crystal, space group, functional, shear elastic modulus [GPa], tensile modulus [GPa]
NaTlO2, R-3m, r2SCAN+rVV10, 46, 119
IrGa3Se3, R3m, r2SCAN+rVV10, 44, 113